First-principles data

formula & symmetry & system & functional & formation energy [eV per atom] & experiment \\
\hline
Fe3Sb2O4Br4 & Cmce & - & r²SCAN+rVV10 & -1.12 & - \\
CdInSbTe & R3m & - & r2SCAN & -0.39 & - \\
Zr5Ge2Sb2 & Cmce & - & r²SCAN+rVV10 & -0.92 & - \\
Mg2Hg & Pnma & - & r2SCAN & -0.23 & Mg2Hg (phase not stated): formation enthalpy = -79.9 kJ/mol (298 K, Knudsen effusion mass spectrometry) \\
BaHf4S8 & R-3m & - & r²SCAN+rVV10 & -1.94 & - \\
Ca3CdTi8F40 & Cm & - & PBE0 & -3.60 & - \\
NaCuIn4 & Cmcm & - & r2SCAN & -0.14 & - \\
hafnium monoboride & Cmcm & no spin & r2SCAN & -0.78 & HfB (phase not stated): formation enthalpy = -47 kcal/mol, or -1.02 eV/atom (298 K) \\
Bi15GaO24 & P1 & - & r²SCANh & -1.27 & - \\
Cu2CdGeTe2S2 & Pmn21 & - & r2SCAN & -0.34 & - \\
MgZnO2 & Pmc2_1 & - & HSE06 & -2.13 & - \\
Bi3NbO7 & C222_1 & - & r2SCAN & -1.83 & - \\
MnFe3Ga2 & Cmmm & - & r2SCAN & -0.09 & - \\
Sr3Ta4O12 & Im-3m & - & r2SCAN & -3.23 & - \\
YbAgS2 & I4_1/amd & - & r²SCAN+rVV10 & -1.40 & - \\
Sc5Sb4Se & Immm & - & r2SCAN & -1.26 & - \\
NaBa3TaO6 & R-3c & - & r2SCAN & -3.00 & - \\
Ag2HgGeSe2S2 & Pmn2_1 & - & HSE06 & -0.32 & - \\
Sc2PtSi & Amm2 & - & LDA & -1.07 & - \\
Na2TaNiSe4 & C2/c & - & r²SCAN+rVV10 & -0.89 & - \\
Ca15CdGe16O48 & Cm & - & r²SCANh & -2.42 & - \\
KAg2NbSe4 & Ama2 & - & r²SCAN+rVV10 & -0.73 & - \\
L12 Cu3Au & Pm-3m & - & r2SCAN & -0.04 & formation enthalpy = -26.8 kJ/mol (L12) \\
Dy2AgO4 & Cmce & - & r²SCAN+rVV10 & -2.90 & - \\
In2Ti2O7 & Fd-3m & - & HSE06 & -2.37 & - \\
AgTa3O8 & P2_1/c & - & r2SCAN & -2.73 & - \\
MnInSi & I4/mmm & - & r2SCAN & -0.06 & - \\
orthorhombic neodymium manganite & - & - & r²SCAN+U & -2.97 & - \\
TiSnSb & Fddd & - & r²SCAN+rVV10 & -0.37 & - \\
Ca2Au6Sb & P-3 & - & r2SCAN & -0.57 & - \\
Zr2InN MAX phase & - & - & r2SCAN & -1.23 & - \\
Li2IrAl & F-43m & - & PBEsol & -0.43 & - \\